harmonic transition-state theory on optB88-vdW//rev-vdW-DF2 run on reaction Ru(chd)* + O* → Ru(cyclo[CH2CHCHCHCHCH])* + OH* on Ru(10-11), chd: 1,3-cyclohexadiene (remark: the same calculation in rev-vdW-DF2 missed its lab check on barriers) finished: log10 of the forward rate constant in s⁻¹ at 200 °C, per site at unit coverages = 1.2, log10 of the forward rate constant in s⁻¹ at 300 °C, per site at unit coverages = 3.3, log10 of the forward rate constant in s⁻¹ at 400 °C, per site at unit coverages = 4.9, base-10 logarithm of the per-site reverse rate constant in s⁻¹ at 300 °C and unit coverages = 3.4
harmonic transition-state theory on r2SCAN+rVV10//rev-vdW-DF2 run on reaction Mo(PhEt)2* → Mo(PhEt)* + PhEt* on Mo(321), PhEt: ethylbenzene (remark: the same calculation in rev-vdW-DF2 missed its lab check on barriers; the barrier may be too low, as DFT didn't follow the whole path) finished: log10 of the forward rate coefficient in s⁻¹ at 200 °C = 8.8, log10 of the forward rate coefficient in s⁻¹ at 300 °C = 9.6, log10 of the forward rate coefficient in s⁻¹ at 400 °C = 10.1, base-10 logarithm of the per-site reverse rate constant in s⁻¹ at 300 °C and unit coverages = 4.7, log10 of the reaction probability per gas-surface collision at 300 °C = 0.0
harmonic transition-state theory on optB88-vdW//rev-vdW-DF2 run on the reaction RhCl(CO)2* → RhCl(CO)* + CO* on Rh(111) precovered with 3.0 Cl per nm², 1.01 nm² cell (remark: the same calculation in rev-vdW-DF2 missed its lab check on clean surfaces' barriers) finished: log10 of the forward rate coefficient in s⁻¹ at 200 °C = 11.9, log10 of the forward rate coefficient in s⁻¹ at 300 °C = 12.1, log10 of the forward rate coefficient in s⁻¹ at 400 °C = 12.2, base-10 logarithm of the per-site reverse rate constant in s⁻¹ at 300 °C and unit coverages = 7.8, common logarithm of the reaction probability per surface collision from the gas phase at 300 °C, layer blocking not included = 0.0